* GST-124 (GeSb2Te4), atomically thin sheet: PBE CBM effective mass 0.09 m0
* In2Ga6TeSe7 (P3m1), +5.4% shear strain between [1-100] and [0001]: LDA CBM effective mass 0.07 m0
* ordered PbS0.25Se0.75 (#25): rev-vdW-DF2 (remark: doubtful) CBM effective mass 0.14 m0
* GeSi2N4 (P21/m), +1.6% uniaxial strain along [001]: PBE CBM effective mass 0.42 m0
* Cs3BrI2 (#123): LAK CBM effective mass 0.50 m0
* ordered Ge0.25Si0.75O2 (#47), at 5 GPa: GLLB-SC CBM effective mass 0.48 m0
* Ga5P3As2 (R3m): LDA CBM effective mass 0.05 m0
* GaAlO3 (Cm), -0.75% biaxial strain in the (100) plane: PBEsol CBM effective mass 0.32 m0